Formula & Space group & Theory & V/N [Å3/atom] \\
\hline
Pb5Ge2S5Se2 & R3m & GGA-PBEsol & 24 \\
Tl4Au4Se2TeS & Imm2, no. 44 & r2SCAN meta-GGA & 30 \\
NbNi3Al4 & Pm, no. 6 & GGA-PBEsol & 13 \\
Hf2AlC MAX phase & P63/mmc & HSE03 & 17 \\
SrNiCuAl & R3m & r2SCAN meta-GGA & 20 \\
In4N3As & P3m1, no. 156 & r2SCAN meta-GGA & 18 \\
YRhPtPd & Pmmm, no. 47 & DFT-LDA & 16 \\
Hg4SSe3 & Cm, no. 8 & GGA-PBEsol & 28 \\
In7PAs6 & R3m, no. 160 & r2SCAN meta-GGA & 28 \\
GaAlSe2 & Pnma, no. 62 & PET-OMat-S (machine-learned potential) & 26 \\
MgV2Te4 & C2/m & SevenNet-l3i5 (machine-learned potential) & 26 \\
In2Ga2PAs3 & P3m1, no. 156 & PBEsol+D3(BJ) & 24 \\